DFT-r2SCAN predicts that cubic Sc4Al3Cu intermetallic (Im-3m) has a formation energy from the elements of -0.4 eV per atom. WC predicts that a neutral H interstitial (H_i) in trigonal indium aluminum nitride InAlN2 (P3m1) (cell size N_atoms = 36) (remark: doubtful) has a total spin moment m_s of the cell of 0.115 Bohr magnetons and a max. atomic spin moment m_s of 0.027 Bohr magnetons. MACE-MPA-0 (machine-learned potential) predicts that a neutral Ba vacancy in BaTiO3 (Amm2) (30-atom cell, from the pure elements) has a formation energy E_f of 8.4 eV. DFT-PBEsol predicts that a (010)-oriented surface of monoclinic TiSc2SiO7 (Cm) (4.4 Å thick) has an ionisation energy of 5.1 eV. DFT-PBEsol gives the (11-20) surface of NiAs-type CrTe (P63/mmc) (8.2 Å film) a magnetization M of 2.0 μ_B/atom. MACE-MPA-0 (machine-learned potential) predicts that the (10-10) surface of CuZn (R-3m) (3.8 Å film) has a surface energy σ of 1.0 J/m². DFT-PBE gives substitutional Cd on the Cu site (Cd_Cu) in orthorhombic lithium copper bromide LiCuBr2 (Pmn21) (12.5% Cd-doped) a max. atomic spin moment m_s of 0.192 Bohr magnetons. DFT (LDA) gives tetragonal barium iron tantalum oxide Ba2FeTaO6 (P4/mmm) an electronic DOS in a window of about ±0.4 eV centered on the Fermi energy of 0.269 states/eV per atom, a spin polarisation near the Fermi level of -39.91 % and a max. atomic spin moment m_s of 2.728 Bohr magnetons. DFT-PBE predicts that a neutral F interstitial in Li6ZnCl8 (Fm-3m) (30-atom cell) has a total spin moment m_s of the cell of 1 Bohr magnetons and a max. atomic spin moment m_s of 0.389 Bohr magnetons. SevenNet-l3i5+D3(BJ) (machine-learned potential) gives Al3InP2O10 (P1) a formation energy from the elements of -2.5 eV per atom. HSE06@PBE gives substitutional Se on the Te site (Se_Te) (next to 4 Zn) in trigonal magnesium zinc telluride MgZn2Te3 (P3m1) (1 of 12 replaced) a calculated largest spacing between adjacent energy levels near the Fermi level of 2.074 eV and a calculated E_gap (HOMO-LUMO) of 2.074 eV. DFT-PBE gives GaBAl4N6 (Cm) a formation energy from the elements of -1.0 eV per atom. PBE+D3(BJ) gives a neutral Ba vacancy (V_Ba) in tetragonal BaAl4 intermetallic (I4/mmm) (45-atom simulation cell, Al-rich chemical potentials) (remark: doubtful: it includes the strain energy of another functional's geometry) a formation energy E_f of 2.5 eV. DFT (LDA) predicts that substitutional Sb on the Sn site (Sb_Sn) in monoclinic SnSi5Ge6 (C2) (1 of 4 replaced) has a calculated largest spacing between adjacent energy levels near the Fermi level of 0.478 eV and a calculated E_gap (HOMO-LUMO) of 0.000 eV. DFT-PBE gives a (10-10)-oriented surface of hexagonal NiSe (12.5 Å thick) (remark: doubtful: it includes the strain energy of another functional's geometry) a surface energy σ of 0.3 J/m². PET-MAD-S 1.6 (machine-learned potential) gives a (010)-oriented surface of monoclinic Zn3STe2 (Cm) (18.9 Å thick) a surface energy σ of 0.3 J/m². DFT-PBE gives substitutional N on the O site (N_O) (site 2 of 3) in rhombohedral aluminum oxide Al2O3 (R3m) (16.7% N-doped, under -2% (0001) epitaxial strain) a unit cell dimension a of 2.980 Å and an average distance from the impurity site to the 4 nearest atoms of 2.058 Å. optB88-vdW gives a neutral S vacancy (V_S) (site 4 of 7) in monoclinic Mo4SeS7 (Cm) (cell size N_atoms = 24) a calculated largest spacing between adjacent energy levels near the Fermi level of 0.219 eV and a calculated E_gap (HOMO-LUMO) of 0.219 eV. DFT-PBE gives the (110) surface of Cu (Fm-3m) (11.3 Å film) an E_vac − E_F of 4.0 eV. As measured, it has a work function of 4.7 eV (fcc, (110) face). SCAN predicts that the neutral Nb self-interstitial (Nb_i) in trigonal NbSi2C3 (P3m1) (24-atom supercell, elemental reference states) (remark: doubtful: it includes the strain energy of another functional's geometry) has a formation energy E_f of 4.6 eV. HSE06@PBE predicts that a (100)-oriented surface of tetragonal Ga3P2As (I-4m2) (5.8 Å thick) has an ionisation energy of 5.6 eV. vdW-DF-cx gives a (010)-oriented surface of monoclinic hafnium titanium oxide HfTiO4 (Pc) (14.2 Å thick) (remark: doubtful: it includes the strain energy of another functional's geometry) a surface energy σ of 1.3 J/m². GLLB-SC gives orthorhombic SrSiN2 (Cmce) an electron effective mass of 0.44 mₑ. DFT (LDA) predicts that a (11-20)-oriented surface of trigonal calcium aluminum silicide CaAl2Si2 (P-3m1) (6.2 Å thick) (remark: doubtful: it includes the strain energy of another functional's geometry) has a surface energy σ of 1.2 J/m².